Simulation summary

At the ωB97M-V//ωB97X-D3(BJ) level, SiCl2⁺ formation via neutral loss of SiH3O from SiCl2(OSiH3)⁺ in the gas phase (remark: not checked against measurements) shows a ΔE_diss(0 K) of 6.06 eV. According to HSE06 (relaxed in HSE06), a single Cl-for-O substitution in a low-density model of amorphous InGaZnO4 at 5.53 g/cm³ (oxygen position formerly bound to gallium (1.87 Å) and indium (2.11, 2.24, 2.42 Å), electron chemical potential at the CBM, atomic references ½Cl2 and ½O2) (remark: a learned potential made the glass; not checked against measurements; one site in one model) has an energy required to form the defect in charge state -1 of 3.54 eV. According to r²SCAN+rVV10, wurtzite AlN doped with 16.7% Lu on the cation sites ((0001) layer biaxially strained by -2%, one Al40Lu8N48 quasirandom cell, no configurational averaging) has an ECN of Al of 4.0, a mean bond length at Al sites of 1.887 Å, an ECN of Lu of 4.0, a mean bond length at Lu sites of 2.130 Å, an ECN of N of 3.8 and a mean bond length at N sites of 1.905 Å. At the r²SCAN ΔSCF level, the Si(N)–O(N) complex in β-trisilicon tetranitride (charge -2, on the N site with 3 Si at 1.73 to 1.74 Å, atom: Si with 4 Si at 2.17 to 2.67 Å and 1 N at 2.75 Å, part of the defect) (remark: such values missed their lab check; the frozen core may make Si's shifts 10 to 20% too large) shows a Si 2p core-level binding energy shift from the defect-free crystal of -5.46 eV, an initial-state component of the silicon 2p XPS chemical shift, referenced to the defect-free host of -4.63 eV and a final-state term of the Si 2p CLS (referenced to the defect-free bulk) of -0.83 eV. According to HSE06-D3(BJ)//r²SCAN+rVV10, the reaction [C6H6N]* + MoCl5 → Cl* + [C6H6N]MoCl4 at a full inhibitor layer of aniline (bound by aniline + OH* → C6H6N* + H2O; 4.2 per nm²) on Cu2O(100) with 5.6 bridging OH per nm² (a model of copper's native oxide) (1.43 nm² cell) (remark: not checked against measurements; a surface atom is drawn up, over an unknown barrier; in the adsorbed product the ligand only bridges to the surface; other bonds change too) has a ΔE, separated reactants → adsorbed products of 0.58 eV. According to transition-state theory on PBE0-D3(BJ) on r²SCAN+rVV10 geometries, one H2O molecule in OSG network (SiCOH) of composition Si30C10O55H30 with a third as many CH3 groups as silicon atoms (remark: not checked against measurements; the glass is a bond-switching model; may hold only below about 10^4 Pa; uncertain by an order of magnitude or more; a real film may be far more permeable; in some cells one of the path's saddles is unconfirmed, so the barrier may be too low, or a lower path may be missing) has a log10 of the permeability coefficient in mol/(m·s·Pa) at infinite dilution and 25 °C, median over 5 simulation cells of -17.5. At the r²SCAN level, the H interstitial at the (011) twin boundary of MnP-type NiSi (1.51 solute atoms/nm²) shows a shortest H-Ni contact of 1.66 Å, a shortest H-Si contact of 1.84 Å, a Bader charge of the H solute of -0.31 e and an expansion normal to the boundary relative to the clean boundary of 0.05 Å. According to HSE06+D3(BJ)//r²SCAN+rVV10, a single Ag adatom on Si(100)-(2×1), with one H on each dimer atom (unreacted with the surface) (remark: the same calculation in r2SCAN+rVV10 missed its lab check) has an E_bind vs. free atom (> 0 if bound) of 1.08 eV. At the transition-state theory on r²SCAN+rVV10 level, bis(ethylbenzene)molybdenum adsorbed on a full inhibitor layer of pyridine (bound by pyridine → C5H4N* + ½ H2; 4.5 per nm²), less one molecule per cell, on bare TiN(100) (1.78 nm² cell, gas at 10 Pa) (remark: not checked against measurements; a structure isn't fully relaxed; with estimated vibrations) shows a log10 θ_mol,eq (fractional, non-reactive) at 250 °C of -9.0. According to binary-encounter-Bethe (BEB) theory on Hartree-Fock orbitals with an ωB97M-V threshold, gaseous V(O)Me (name: methyloxovanadium) (remark: not checked against measurements; Hartree-Fock's electronic state may differ from DFT's) has a 70 eV total electron ionisation (EI) cross-section of 8.31 Å², a 100 eV total electron ionisation (EI) cross-section of 8.23 Å², a 200 eV total electron ionisation (EI) cross-section of 6.81 Å², a 500 eV total electron ionisation (EI) cross-section of 4.16 Å² and a 1000 eV total electron ionisation (EI) cross-section of 2.57 Å². According to PBE0-D3(BJ), the gas-phase reaction HI → H + I (remark: not checked against measurements) has a molar reaction enthalpy at 298 K of 286.0 kJ/mol and a Δ_rS(298 K, 1 bar) of 89 J/(mol K). At the r²SCAN ΔSCF on r²SCAN+rVV10 geometries level, a C atom (in C4F5; bonded to 2 C, and to Co of the surface) of reacted hexafluorobutadiene (split into C4F5 (on Co and Si) and F (on Si)) on bare CoSi2(111), ending in a Si-Co-Si trilayer (coverage 0.91 per nm²) (remark: not checked against measurements; other products may be lower) shows a core-level C 1s binding-energy shift (relative to C bonded to 2 C and F in gaseous C4F6, after adding the adsorbate-free surface's work function) of -5.79 eV, an initial-state part of the C 1s shift (relative to C bonded to 2 C and F in gaseous C4F6, after adding the adsorbate-free surface's work function) of -2.34 eV and a final-state (screening) part of the C 1s shift (relative to C bonded to 2 C and F in gaseous C4F6, after adding the adsorbate-free surface's work function) of -3.45 eV.